Calculated properties

cristobalite-like GeSe2 (I-42d), interstitial Cl / DD-RSH-CAM / distance from the Cl atom to its nearest neighbour, Ge (charge +1): 2.21 Å / distance from the Cl atom to its nearest neighbour, Ge (charge -1): 2.32 Å